Calculated properties

formula	space group	system	method	Bader charge of Au [e]	magnetic moment of Au [μB]	relaxation volume [Å³]	shortest Au-Os distance [Å]
Os	P6<sub>3</sub>/mmc, hexagonal	gold at a substitutional site	DFT-r2SCAN	-0.39	0	2.7	2.72